DFT results

[MACE-MPA-0+D3(BJ) (machine-learned potential)] Cd2SiGeO6 (space group R-3), R-3 order with 0% unlike pairs: relative energy E_rel (reference: R3 ordering) = 9.594 meV per atom